Calculated properties

HfTaVSi6 [P2], Sc incorporated on the Ta sublattice, site fraction 1/4 by DFT (PBEsol) → density of states within about 0.4 eV of the Fermi level 0.316 states/eV per atom
MnSe [P4/nmm] by OFR2 → density of states within about 0.4 eV of the Fermi level 0.026 states/eV per atom, largest spin moment on one atom 3.880 μB